Relaxed structures from a DFT study of Au on Ga's site at the perfect screw dislocation in GaAs (F-43m)

They can include metastable forms and reference structures, such as a clean host or a free molecule. Learned potentials proposed many of the starting structures, and made any amorphous part.

The defect in the dipole's cell (As288AuGa287), relaxed in r2SCAN:
576
Lattice="21.2493 -19.6576 2.0034 20.655 19.6576 -2.0062 0 0 16.0337" pbc="T T T"
Ga 30.111 10.24 -0.986
As 27.776 9.483 -0.776
Ga 13.841 6.893 -0.672
As 13.844 9.348 -0.736
As 25.47 6.181 -0.58
Ga 16.157 10.182 -0.589
Ga 23.127 10.259 -0.575
Ga 25.43 13.556 -0.598
As 18.515 6.125 -0.504
Ga 20.826 6.964 -0.492
As 20.813 9.42 -0.53
As 16.151 12.637 -0.546
As 23.115 12.715 -0.508
Ga 18.461 13.477 -0.466
Ga 18.545 3.672 -0.362
As 18.434 15.93 -0.312
Ga 20.734 16.783 -0.29
Ga 40.719 0.4 0.037
As 20.659 19.232 -0.024
Ga 5.789 0.482 0.114
Ga 29.855 0.741 0.19
As 25.701 -3.654 0.398
Ga 14.121 -2.951 0.38
As 5.691 2.921 0.386
Ga 36.012 3.623 0.412
Ga 28.025 -2.832 0.513
As 33.711 2.755 0.556
Ga 8.006 3.695 0.621
As 11.853 -3.878 0.69
As 8.012 6.161 0.736
Ga 11.812 -6.293 0.767
As 30.402 -6.948 0.851
Ga 31.303 6.969 0.888
As 10.337 9.401 0.991
As 31.298 9.424 0.97
As 9.461 -6.964 1.112
Ga 10.332 6.941 1.067
Ga 32.698 -6.115 1.229
Ga 28.931 3.895 1.213
As 28.942 6.306 1.18
Ga 12.665 10.183 1.219
As 12.729 2.786 1.332
Ga 26.617 10.28 1.281
As 32.654 -3.623 1.363
As 15.019 6.094 1.378
Ga 24.308 6.996 1.436
As 17.325 9.381 1.431
As 24.299 9.452 1.413
As 26.617 12.741 1.358
Ga 14.977 13.46 1.444
Ga 7.039 -2.768 1.527
Ga 15.033 3.636 1.522
As 21.996 6.155 1.519
Ga 17.335 6.925 1.477
Ga 19.638 10.218 1.476
As 19.624 12.673 1.532
Ga 21.934 13.513 1.523
As 4.739 -3.642 1.585
Ga 35 -2.914 1.612
As 26.675 2.897 1.559
As 10.712 -0.567 1.659
As 19.716 2.852 1.679
Ga 22.02 3.699 1.661
As 21.896 15.966 1.685
Ga 12.945 0.371 1.918
Ga 26.567 0.419 1.901
As 34.845 -0.474 1.965
As 17.502 -0.45 2.024
As 24.298 -0.404 1.968
Ga 2.282 0.436 2.007
Ga 19.795 0.405 1.97
Ga 37.181 0.374 2.032
As 6.957 -0.333 2.097
As 20.009 -16.807 2.293
Ga 22.312 -15.955 2.308
As 22.184 -3.698 2.288
Ga 17.569 -2.901 2.275
Ga 24.483 -2.846 2.329
As 22.287 -13.501 2.444
As 19.917 -6.989 2.441
Ga 22.226 -6.151 2.447
As 15.268 -3.747 2.402
As 37.167 2.818 2.385
Ga 4.536 3.729 2.408
Ga 17.636 -12.738 2.487
Ga 24.598 -12.665 2.519
As 17.623 -10.281 2.539
As 24.594 -10.208 2.55
Ga 19.935 -9.445 2.491
Ga 15.282 -6.2 2.536
As 15.322 -13.572 2.58
As 26.911 -6.911 2.616
As 29.271 -3.633 2.645
Ga 10.611 -2.912 2.61
Ga 26.908 -9.365 2.684
As 9.178 3.013 2.724
Ga 32.602 3.668 2.671
Ga 12.973 -9.467 2.751
As 12.971 -7.019 2.768
Ga 29.246 -6.1 2.799
Au 29.843 0.659 2.834
As 32.508 6.127 2.815
As 30.262 3.05 3.038
Ga 30.116 10.249 3.029
Ga 9.075 0.608 3.068
As 11.525 6.109 3.14
As 33.915 -7.022 3.214
Ga 8.289 -6.099 3.183
Ga 11.526 3.642 3.232
Ga 13.842 6.922 3.34
Ga 27.784 7.012 3.255
As 13.831 9.384 3.275
As 27.787 9.466 3.259
As 8.314 -3.629 3.36
Ga 31.529 -2.769 3.442
As 25.474 6.181 3.432
Ga 16.152 10.194 3.418
Ga 23.122 10.251 3.435
Ga 25.426 13.547 3.404
Ga 25.503 3.724 3.549
As 18.506 6.114 3.503
Ga 20.819 6.957 3.514
As 20.809 9.413 3.477
As 16.141 12.651 3.46
As 23.112 12.707 3.498
Ga 18.452 13.487 3.544
As 36.208 -3.743 3.591
Ga 3.541 -2.835 3.649
As 16.22 2.813 3.586
Ga 18.532 3.658 3.648
Ga 38.511 -2.902 3.709
As 23.195 2.884 3.681
As 18.419 15.942 3.698
Ga 20.722 16.791 3.724
As 27.812 -0.498 3.836
As 38.447 -0.45 3.959
As 3.385 -0.396 3.994
As 20.956 -0.424 4
Ga 16.263 0.374 3.967
Ga 23.235 0.433 3.972
Ga 40.741 0.402 4.007
As 20.632 19.239 4
As 13.935 -0.481 4.069
Ga 33.789 0.339 4.125
Ga 5.652 0.438 4.078
As 23.483 -16.773 4.288
Ga 18.825 -16.002 4.328
As 18.734 -3.725 4.294
Ga 21.033 -2.873 4.266
Ga 18.762 -6.177 4.441
As 25.633 -3.704 4.402
Ga 14.076 -2.925 4.388
As 5.712 2.906 4.396
As 18.801 -13.546 4.472
As 25.765 -13.476 4.53
Ga 21.112 -12.706 4.457
As 21.097 -10.252 4.498
Ga 23.41 -9.42 4.537
As 16.454 -7.015 4.527
As 23.388 -6.97 4.478
Ga 27.923 -2.874 4.47
As 31.503 -0.431 4.525
Ga 35.992 3.635 4.457
Ga 14.172 -12.74 4.633
Ga 16.467 -9.467 4.561
Ga 25.699 -6.147 4.574
As 33.692 2.787 4.627
Ga 28.078 -12.655 4.702
As 14.156 -10.294 4.705
As 28.079 -10.204 4.712
As 11.743 -3.661 4.677
Ga 8 3.833 4.682
Ga 11.759 -6.145 4.77
As 7.99 6.254 4.761
Ga 30.405 -9.424 4.945
As 30.413 -6.97 4.866
Ga 31.3 6.928 4.886
As 10.341 9.412 5.003
As 31.291 9.391 4.971
As 9.452 -6.945 5.131
Ga 10.336 6.955 5.075
Ga 32.758 -6.273 5.207
Ga 29.02 3.594 5.246
As 28.992 6.096 5.172
As 32.798 -3.852 5.301
Ga 12.664 10.192 5.26
Ga 26.605 10.287 5.286
As 12.722 2.736 5.37
As 15.013 6.077 5.382
Ga 24.302 6.987 5.443
As 17.322 9.378 5.434
As 24.294 9.444 5.421
As 26.6 12.738 5.37
Ga 7.059 -2.811 5.5
As 26.683 2.872 5.539
Ga 15.03 3.612 5.537
As 21.989 6.154 5.525
Ga 17.329 6.918 5.483
Ga 19.637 10.217 5.481
As 19.627 12.675 5.534
Ga 14.978 13.45 5.467
Ga 21.939 13.518 5.527
As 4.745 -3.657 5.584
Ga 35.068 -2.94 5.621
Ga 9.039 0.555 5.674
As 19.713 2.85 5.683
Ga 22.019 3.7 5.66
As 21.908 15.974 5.685
Ga 26.761 0.421 5.828
Ga 19.775 0.401 5.947
As 17.493 -0.46 5.972
As 35.132 -0.492 5.961
As 6.831 -0.391 6.027
As 24.438 -0.397 5.988
Ga 37.374 0.382 6.03
Ga 12.85 0.33 6.133
Ga 2.273 0.437 6.053
As 20.009 -16.809 6.296
Ga 22.311 -15.963 6.311
As 22.195 -3.69 6.31
Ga 17.557 -2.908 6.27
As 15.258 -3.76 6.383
Ga 24.497 -2.838 6.352
As 37.204 2.817 6.39
Ga 4.532 3.727 6.39
As 22.288 -13.508 6.451
Ga 17.635 -12.732 6.502
Ga 24.599 -12.669 6.529
Ga 19.937 -9.44 6.505
As 19.922 -6.984 6.458
Ga 15.275 -6.214 6.532
Ga 22.233 -6.146 6.462
As 15.323 -13.564 6.606
As 17.625 -10.276 6.555
As 24.588 -10.217 6.557
As 26.895 -6.944 6.617
As 29.22 -3.679 6.611
Ga 12.964 -9.483 6.727
Ga 26.907 -9.397 6.689
As 12.958 -7.028 6.716
As 9.173 2.868 6.655
Ga 29.217 -6.128 6.8
Ga 10.608 -3.015 6.824
Ga 32.45 3.63 6.753
As 32.468 6.098 6.837
As 31.715 -0.652 7.049
Ga 30.109 10.225 7.029
As 10.695 -0.59 7.082
As 11.51 6.102 7.144
Ga 8.267 -6.108 7.204
Ga 31.566 -3.064 7.225
Ga 11.481 3.64 7.207
Ga 27.791 6.976 7.199
As 27.785 9.434 7.23
As 33.908 -7.01 7.28
As 30.149 2.818 7.282
Ga 13.84 6.894 7.344
As 13.841 9.349 7.28
As 8.27 -3.652 7.4
As 25.479 6.156 7.424
Ga 16.156 10.18 7.427
Ga 23.124 10.258 7.44
Ga 25.427 13.558 7.417
As 18.512 6.125 7.511
Ga 20.823 6.964 7.522
As 20.81 9.42 7.486
As 16.152 12.635 7.469
As 23.113 12.715 7.508
As 36.212 -3.755 7.628
Ga 3.557 -2.827 7.65
As 16.243 2.819 7.601
Ga 25.51 3.696 7.559
Ga 18.46 13.477 7.551
Ga 38.51 -2.904 7.735
As 23.191 2.878 7.676
Ga 18.543 3.672 7.653
As 18.436 15.931 7.705
Ga 20.736 16.784 7.728
Ga 33.841 0.313 7.926
Ga 23.225 0.427 7.935
As 38.446 -0.457 8.032
As 3.484 -0.383 8.006
As 20.928 -0.423 7.989
As 27.803 -0.408 7.959
Ga 16.425 0.383 7.971
As 20.66 19.233 7.994
As 14.185 -0.504 8.057
Ga 40.729 0.402 8.05
Ga 5.787 0.481 8.13
As 23.475 -16.77 8.3
Ga 18.845 -15.987 8.338
As 18.715 -3.722 8.301
Ga 21.015 -2.872 8.271
Ga 30.02 0.516 8.344
Ga 18.748 -6.177 8.449
As 25.695 -3.665 8.411
Ga 14.12 -2.954 8.398
As 5.691 2.921 8.403
Ga 35.987 3.612 8.446
As 18.814 -13.535 8.48
As 25.767 -13.476 8.542
Ga 21.123 -12.697 8.464
As 21.11 -10.243 8.507
Ga 23.422 -9.406 8.547
As 16.437 -7.014 8.537
As 23.409 -6.952 8.489
Ga 28.011 -2.823 8.504
Ga 14.136 -12.747 8.647
Ga 16.448 -9.471 8.572
Ga 25.723 -6.118 8.579
As 33.683 2.737 8.608
Ga 8.006 3.694 8.639
Ga 28.074 -12.636 8.748
As 14.126 -10.284 8.716
As 28.078 -10.189 8.739
As 11.851 -3.883 8.707
Ga 11.809 -6.299 8.785
As 8.012 6.159 8.755
As 30.406 -6.956 8.874
Ga 31.294 6.953 8.901
Ga 30.411 -9.418 8.96
As 10.338 9.398 9.012
As 31.294 9.411 8.986
As 9.459 -6.976 9.128
Ga 10.332 6.938 9.087
Ga 32.716 -6.166 9.249
Ga 28.962 3.812 9.244
As 28.951 6.237 9.195
Ga 12.669 10.17 9.245
As 12.728 2.786 9.348
Ga 26.62 10.266 9.279
As 32.7 -3.69 9.366
As 15.018 6.096 9.395
Ga 24.312 6.985 9.44
As 17.324 9.38 9.448
As 24.301 9.443 9.421
As 26.618 12.731 9.365
Ga 7.037 -2.768 9.543
Ga 15.032 3.637 9.538
As 21.997 6.151 9.529
Ga 17.334 6.924 9.493
Ga 19.637 10.218 9.492
As 19.623 12.673 9.55
Ga 14.982 13.446 9.465
Ga 21.933 13.513 9.539
As 4.736 -3.641 9.601
Ga 35.03 -2.935 9.631
As 26.673 2.894 9.568
As 10.709 -0.568 9.675
As 19.716 2.851 9.691
Ga 22.022 3.696 9.665
As 21.895 15.966 9.704
Ga 12.943 0.37 9.934
Ga 26.61 0.427 9.896
As 17.501 -0.451 10.041
As 34.91 -0.49 9.978
As 24.34 -0.402 9.993
Ga 2.283 0.438 10.025
Ga 19.795 0.404 9.984
Ga 37.229 0.373 10.049
As 6.955 -0.334 10.114
As 20.013 -16.805 10.31
Ga 22.315 -15.953 10.326
As 22.192 -3.694 10.307
Ga 17.567 -2.902 10.293
Ga 24.494 -2.841 10.346
As 15.266 -3.75 10.42
As 37.177 2.817 10.402
Ga 4.539 3.73 10.425
As 22.289 -13.499 10.462
Ga 17.631 -12.741 10.506
Ga 24.6 -12.663 10.536
Ga 19.935 -9.444 10.509
As 19.921 -6.988 10.46
Ga 22.231 -6.146 10.465
As 15.316 -13.581 10.602
As 17.621 -10.283 10.557
As 24.595 -10.205 10.567
As 26.911 -6.907 10.631
Ga 15.278 -6.204 10.554
As 29.267 -3.631 10.649
Ga 10.609 -2.914 10.626
Ga 26.909 -9.362 10.703
As 9.178 3.011 10.741
Ga 32.484 3.642 10.732
Ga 12.967 -9.475 10.769
As 12.968 -7.026 10.786
Ga 29.243 -6.101 10.817
As 32.483 6.107 10.835
Ga 30.024 0.607 10.926
Ga 30.114 10.252 11.04
Ga 9.074 0.607 11.085
As 33.921 -7.037 11.248
Ga 8.288 -6.103 11.195
As 30.13 3.018 11.218
Ga 11.527 3.64 11.25
As 11.526 6.107 11.159
Ga 27.781 7.017 11.247
As 13.833 9.38 11.301
As 27.785 9.469 11.261
As 8.312 -3.632 11.375
Ga 31.555 -2.911 11.418
As 25.472 6.184 11.442
Ga 13.844 6.919 11.361
Ga 16.153 10.19 11.438
Ga 23.125 10.246 11.446
Ga 25.427 13.544 11.412
As 18.507 6.114 11.518
Ga 20.821 6.955 11.526
As 20.811 9.411 11.491
As 16.142 12.646 11.484
As 23.114 12.703 11.512
As 36.219 -3.758 11.615
As 16.22 2.814 11.6
Ga 25.49 3.729 11.552
Ga 18.453 13.484 11.564
Ga 38.519 -2.907 11.73
Ga 3.54 -2.834 11.666
As 23.187 2.888 11.692
Ga 18.533 3.659 11.661
As 18.419 15.939 11.722
Ga 20.721 16.789 11.744
As 27.904 -0.339 11.888
As 38.459 -0.455 11.988
As 3.384 -0.395 12.012
As 20.959 -0.423 12.012
Ga 16.259 0.375 11.981
Ga 23.238 0.44 11.976
Ga 40.751 0.401 12.03
As 20.633 19.238 12.025
As 13.933 -0.48 12.084
Ga 5.651 0.439 12.095
Ga 33.893 0.371 12.111
As 23.486 -16.771 12.305
Ga 18.833 -15.997 12.345
As 18.736 -3.725 12.311
Ga 21.036 -2.872 12.282
As 25.688 -3.641 12.415
Ga 14.075 -2.924 12.404
As 31.649 -0.549 12.364
As 5.712 2.907 12.413
As 18.806 -13.54 12.489
As 25.766 -13.474 12.547
Ga 21.118 -12.697 12.474
As 21.107 -10.24 12.515
As 16.453 -7.019 12.543
As 23.411 -6.942 12.495
Ga 18.762 -6.178 12.458
Ga 27.988 -2.771 12.481
Ga 35.997 3.64 12.465
Ga 14.151 -12.757 12.649
Ga 16.46 -9.473 12.578
Ga 23.422 -9.4 12.554
Ga 25.726 -6.101 12.589
As 33.688 2.797 12.638
Ga 28.079 -12.654 12.72
As 14.148 -10.306 12.723
As 28.079 -10.201 12.729
As 11.742 -3.659 12.693
Ga 8 3.833 12.699
Ga 11.758 -6.143 12.785
As 7.991 6.254 12.777
As 30.412 -6.967 12.885
Ga 31.29 6.951 12.899
Ga 30.405 -9.422 12.963
As 10.341 9.413 13.019
As 31.291 9.41 12.987
As 9.451 -6.944 13.144
Ga 10.337 6.955 13.092
Ga 32.76 -6.284 13.242
As 28.959 6.195 13.214
As 32.792 -3.864 13.344
Ga 28.938 3.741 13.276
Ga 12.663 10.195 13.284
Ga 26.603 10.294 13.292
As 12.724 2.736 13.387
As 15.016 6.075 13.401
As 24.295 9.446 13.436
As 26.6 12.744 13.381
Ga 7.059 -2.811 13.515
As 21.989 6.157 13.541
Ga 17.332 6.917 13.501
Ga 24.3 6.989 13.458
As 17.326 9.376 13.453
Ga 19.641 10.215 13.498
Ga 14.974 13.452 13.487
Ga 21.943 13.515 13.543
As 4.745 -3.659 13.598
Ga 35.068 -2.954 13.635
As 26.642 2.929 13.578
Ga 15.032 3.611 13.555
As 19.63 12.672 13.552
Ga 9.039 0.555 13.691
As 19.712 2.852 13.698
Ga 22.016 3.704 13.675
As 21.91 15.972 13.703
Ga 26.732 0.488 13.852
As 17.491 -0.459 13.984
As 35.127 -0.503 13.989
As 6.831 -0.391 14.043
As 24.43 -0.38 14.002
Ga 19.771 0.403 13.956
Ga 12.851 0.331 14.149
Ga 2.274 0.437 14.073
Ga 37.374 0.376 14.055
As 20.017 -16.808 14.311
Ga 22.317 -15.959 14.327
As 22.209 -3.68 14.324
Ga 17.557 -2.906 14.284
As 15.259 -3.757 14.398
Ga 24.514 -2.824 14.366
As 37.211 2.816 14.394
Ga 4.533 3.728 14.407
As 22.292 -13.504 14.467
Ga 17.638 -12.729 14.517
Ga 24.603 -12.663 14.545
Ga 19.941 -9.435 14.52
As 19.929 -6.979 14.473
Ga 15.277 -6.21 14.547
Ga 22.241 -6.137 14.478
As 15.323 -13.56 14.62
As 17.627 -10.273 14.57
As 24.592 -10.208 14.574
As 26.901 -6.927 14.634
As 29.223 -3.647 14.627
Ga 12.964 -9.475 14.741
Ga 26.91 -9.385 14.704
As 12.959 -7.021 14.731
As 9.173 2.868 14.672
Ga 29.221 -6.107 14.813
Ga 10.608 -3.013 14.84
Ga 32.469 3.671 14.759
As 32.471 6.129 14.846
As 31.612 -0.543 14.978
As 10.696 -0.588 15.1
Ga 8.268 -6.105 15.218
Ga 31.549 -2.983 15.233
Ga 11.482 3.64 15.224
As 11.511 6.102 15.16
Ga 27.766 7.043 15.228
As 33.904 -7.007 15.314
As 30.117 2.99 15.265
As 8.271 -3.649 15.416
As 16.245 2.819 15.619
Ga 25.488 3.725 15.602
As 36.199 -3.753 15.654
Ga 3.559 -2.829 15.666
As 23.178 2.89 15.7
Ga 38.5 -2.905 15.755
Ga 33.791 0.324 15.917
Ga 23.205 0.439 15.947
As 3.486 -0.385 16.024
As 20.916 -0.421 15.999
As 27.741 -0.409 15.983
Ga 16.428 0.383 15.987
As 14.187 -0.501 16.073
As 38.433 -0.458 16.062
As 23.476 -16.77 16.318
Ga 18.851 -15.987 16.349
As 18.717 -3.719 16.314
Ga 21.017 -2.869 16.283
As 18.816 -13.534 16.494
Ga 21.125 -12.695 16.479
As 21.112 -10.241 16.522
As 23.412 -6.948 16.506
Ga 18.751 -6.174 16.464
As 25.767 -13.474 16.558
Ga 16.452 -9.465 16.587
Ga 23.424 -9.403 16.564
As 16.44 -7.01 16.552
Ga 25.727 -6.111 16.6
Ga 14.144 -12.733 16.66
As 14.13 -10.273 16.73
Ga 28.074 -12.633 16.763
As 28.079 -10.184 16.753
Ga 30.411 -9.411 16.973
